Computed values

Within TM, 2H-WTe2 (P63/mmc) (at 2 GPa) is found to have an electron effective mass of 0.40 electron masses. Within MACE-MPA-0 (machine-learned potential), Sc4IrCoNi2 (R-3m, #166) is found to have a volume of 16.0 Å³ per atom. Within SG4, Sc4PdNi3 (R-3m, #166) is found to have a density of states within about 0.2 eV of the Fermi level of 0.683 states/eV per atom. boron carbide (B13C2) was studied in BEEF-vdW, where its density of states within about 0.4 eV of the Fermi level equals 0.228 states/eV per atom.